First-principles data

- Y3Sc2InN6, (010)-oriented film, about 7 Å thick ({110} on the underlying tetragonal axes), with Ga for the outermost Y: PBE average nearest-neighbor distance 2.228 Å, geometric thickness (center to center of the outermost atoms) 4.615 Å, distance from a substituent to the closest unsubstituted atom of the slab 2.138 Å
- wolframite-type InVO4 (P2/c), (010) surface, 11.5 Å film: PBE valence band maximum below the vacuum level 6.9 eV
- moissanite-6H (SiC), N at the C position (site 2 of 3), 4.17% N: r²SCANh (remark: doubtful) calculated largest gap near EF 1.917 eV, net spin magnetization integrated over the cell 0.500 Bohr magnetons, maximum atom-resolved spin moment 0.009 Bohr magnetons [measured: undoped SiC (6H, P63mc): band gap = 3.03 eV (300 K)]
- rhombohedral Li3SbS3 (R-3), Si at the Sb position, 1 in 4: PBEsol a 7.040 Å, cell length c 19.02 Å, average nearest-neighbor distance at the 3-coordinate dopant site 2.186 Å, volumetric strain based on volume per atom -0.483 %
- Ge3Si3N8 (P-6), C substituting for N (next to 3 Si), 1 in 16: PBE (remark: doubtful) net spin magnetization integrated over the cell 1 Bohr magnetons, maximum atom-resolved spin moment 0.232 Bohr magnetons
- GaAl2Sb3 (Imm2), (010) surface, 19.6 Å film: PBEsol average nearest-neighbor distance 2.656 Å, film thickness (nucleus to nucleus) 17.94 Å, shortest nearest-neighbor distance 2.642 Å
- orthorhombic KO3Cl (Pnma), (100)-oriented surface, 13.8 Å film: PBEsol CBM depth below vacuum 1.2 eV
- LuZrPtAu3 (Cm): PBE electronic density of states near the Fermi level (within about 0.4 eV) 0.348 states/eV per atom
- orthorhombic NiGe, (010)-oriented surface, 5.2 Å film: LDA electronic density of states near the Fermi level (within about 0.4 eV) 0.546 states/eV per atom
- AsP, (11-20) film, about 9 Å thick, with Si for the outermost As: PBE work function φ 5.1 eV
- trigonal VSeTe (P-3m1), 2D form, 4 layers: LDA maximum atom-resolved spin moment 0.749 Bohr magnetons
- rock-salt CdO: LDA electronic density of states near the Fermi level (within about 0.4 eV) 0.050 states/eV per atom
- monoclinic Ni2Cl3Br (C2/m), 2D form, 2 layers: rev-vdW-DF2 valence band maximum below the vacuum level 6.3 eV
- Pd3CuSn4 (P-3m1), (10-10) surface, 3.6 Å film: PBE average nearest-neighbor distance 2.601 Å, film thickness (nucleus to nucleus) 2.428 Å, shortest nearest-neighbor distance 2.582 Å
- orthorhombic LaTe3 (Cmcm): MACE-MPA-0 (machine-learned potential) (remark: doubtful: it includes the strain energy of another functional's geometry) E_form -1.1 eV per atom
- rhombohedral ZnNi3TiSiO8 (R3m): PBE+U magnetic moment per atom 0.4 μB per atom